Hf4ScGaN2 (P-6m2), +1% uniaxial strain along [1-100]
functional: PET-MAD-S 1.6 (machine-learned potential)
volume per atom: 16.7 Å³/atom

cadmium mercury zinc selenide CdHgZn₃Se₅ (Imm2), (001) plane strained biaxially by +3%
functional: PBEsol+D3
theoretical bandgap: 0.57 eV

vanadium zirconium sulfide V₄ZrS₁₀ (P3̄m1), (0001) plane strained biaxially by -1%
functional: r2SCAN+rVV10
length of lattice vector a: 3.325 Å
cell parameter along the c axis: 28.71 Å
mass density: 3.720 g/cm³
mean NN distance: 2.398 Å
shortest center-to-vertex distance in the S coordination polyhedron: 2.372 Å
maximum distance from S to its first-shell neighbors: 2.500 Å

Pt-Ni compound Pt₇Ni₄ (P1̄), (010) plane strained biaxially by +2%
functional: PBEsol
DOS near E_F (about ±0.4 eV): 1.505 states/eV per atom
spin polarization near the Fermi level: -34.62 %
highest spin magnetic moment among all atomic sites: 0.760 Bohr magnetons
total energy per atom referenced to zero strain: 11.48 meV/atom
mean in-plane stress σ_∥ (positive = tensile): 6.791 GPa